Simulation summary

Q: What does a search for surface states (r²SCAN+rVV10) give for HoAgTe2 (P-42_1m, No. 113) (remark: 4f levels left out)?
A: The theoretical energy depth to which empty surface states extend into the bandgap is 0.00 eV, the theoretical extension of filled surface states into the gap from the valence band edge is 0.00 eV and the theoretical part of the energy gap Eg taken up by surface states is 0.00 eV.

Task: estimate the a search for surface states (r²SCAN) result for YInO3 (yttrium indium oxide) (P6_3cm, No. 185).
Answer: theoretical energy depth to which empty surface states extend into the bandgap 0.00 eV, theoretical extension of filled surface states into the gap from the valence band edge 0.14 eV and theoretical part of the energy gap Eg taken up by surface states 0.14 eV

Task: estimate the a search for surface states (r²SCAN) result for Ga2GeS (I-42d, No. 122).
Answer: theoretical energy depth to which empty surface states extend into the bandgap 0.00 eV, theoretical extension of filled surface states into the gap from the valence band edge 0.05 eV and theoretical part of the energy gap Eg taken up by surface states 0.05 eV

Q: What does a search for surface states (r²SCAN) give for Ag2GeS3 (Cmc2_1, No. 36)?
A: The theoretical energy depth to which empty surface states extend into the bandgap is 0.00 eV, the theoretical extension of filled surface states into the gap from the valence band edge is 0.00 eV and the theoretical part of the energy gap Eg taken up by surface states is 0.00 eV.

Q: What does a search for surface states (r²SCAN) give for LuAlO3 (LuAP) (Pnma, No. 62) (remark: may differ on a face or cut of like energy)?
A: The theoretical energy depth to which empty surface states extend into the bandgap is 2.29 eV, the theoretical extension of filled surface states into the gap from the valence band edge is 0.50 eV and the theoretical part of the energy gap Eg taken up by surface states is 2.79 eV.

Task: estimate the a search for surface states (r²SCAN) result for Bi3AlO6 (Cmc2_1, No. 36) (remark: the crystal distorts in a learned potential).
Answer: theoretical energy depth to which empty surface states extend into the bandgap 0.06 eV, theoretical extension of filled surface states into the gap from the valence band edge 0.21 eV and theoretical part of the energy gap Eg taken up by surface states 0.27 eV

Q: What does a search for surface states (r²SCAN+rVV10) give for Cu2CdGeTe2Se2 (C2) (remark: may differ on a face or cut of like energy; a narrow gap among heavy atoms, without spin-orbit coupling)?
A: The theoretical energy depth to which empty surface states extend into the bandgap is 0.00 eV, the theoretical extension of filled surface states into the gap from the valence band edge is 0.00 eV and the theoretical part of the energy gap Eg taken up by surface states is 0.00 eV.

Q: What does a search for surface states (r²SCAN) give for Zn2AlO2N (Cmc2_1, No. 36)?
A: The theoretical energy depth to which empty surface states extend into the bandgap is 0.00 eV, the theoretical extension of filled surface states into the gap from the valence band edge is 0.11 eV and the theoretical part of the energy gap Eg taken up by surface states is 0.11 eV.